* tetragonal ordered MgS₀.₈Se₀.₂ in #139, gold replacing magnesium (next to 2 S and 4 Se), 1 in 25: r2SCAN+D4 (remark: doubtful: the moment doesn't fit the electron count, so bands are partly filled on this k-mesh) net spin moment of the cell 0.778 μB, largest spin moment on one atom 0.227 μB
* Rb4Sr8Bi4O19F in Fmmm: TPSSh (remark: doubtful) largest spin moment on one atom 0.000 μB
* trigonal ordered AlP₀.₅As₀.₂₅Sb₀.₂₅ in #156, (11-20)-oriented surface, 4.0 Å film: GGA-PBEsol ionization potential 5.65 eV
* TaMoS3Se in R3m: r2SCAN+D3(BJ) lattice constant a 3.282 Å, lattice constant c 36.86 Å
* triclinic In₄Ga₃PAs₆ in #1, neutral antisite arsenic on the gallium sublattice (site 3 of 3), 28-atom cell, from the pure elements: GGA-PBEsol formation energy 1.83 eV
* PtCoMn4 in P21/m: PBEsol+DMFT largest lasting moment of a d shell in the paramagnet 2.089 μB, largest instantaneous moment of a d shell 2.798 μB
* orthorhombic PdNi₂B in #63: GGA-PBEsol volume 10.1 Å³ per atom
* tetragonal Hf₂FeIr₂CuGa₂ in #115, neutral antisite gallium on the copper sublattice, 32-atom cell: r²SCAN mean outward shift of the defect site's first shell of neighbours 0.047 Å, largest shift of a host atom 0.058 Å